With MACE-MPA-0 (machine-learned potential), we obtain for rhombohedral CrTa₂NbN₄ [R3m] an E_f of -0.82 eV atom⁻¹.
Calculations on Hg5Cu3 [P4/mmm] with MACE-MPA-0 (machine-learned potential) yield an E_f of 0.20 eV atom⁻¹.
Calculations on triclinic ordered Na₀.₂₅Li₀.₇₅O [P-1] (P-1 atomic arrangement with 56% mixed pairs) with RPA@r2SCAN (remark: doubtful: it includes the strain energy of another functional's geometry) yield an E_f of -1.47 eV atom⁻¹.
With MACE-MPA-0 (machine-learned potential), we obtain for Ta5Mn4Co [P4/mmm] an E_f of -0.26 eV atom⁻¹.
With LDA, we obtain for orthorhombic K₂In₂O₂TeS [Pmm2] (remark: doubtful: it includes the strain energy of another functional's geometry) an E_f of -1.13 eV atom⁻¹.
Calculations on cubic NbCo₃Te₄ [P-43m] with r²SCAN yield an E_f of -0.01 eV atom⁻¹.
With MACE-MPA-0 (machine-learned potential), we obtain for Cu4Zn3 [I4/mmm] an E_f of -0.06 eV atom⁻¹.
Calculations on tetragonal Ag₂CuAl [P4/mmm] with RPA@PBEsol (remark: doubtful: it includes the strain energy of another functional's geometry) yield an E_f of -0.05 eV atom⁻¹.